First-principles data

Formula	Symmetry	Theory	Result
monoclinic RbCuFeP2O8	No. 14	r²SCAN+U	n(P 3p) per atom summed over filled states 1.0; normalized first moment of the occupied P 3p projected density of states about the VBM -5.09 eV; n(O 2p) per atom summed over filled states 5.1; normalized first moment of the occupied O 2p projected density of states about the VBM -2.94 eV
Au4InSi	P-1	DFT-r2SCAN	n(Si 3p) per atom summed over filled states 3.0; occupied Si 3p band centre relative to E_F -4.23 eV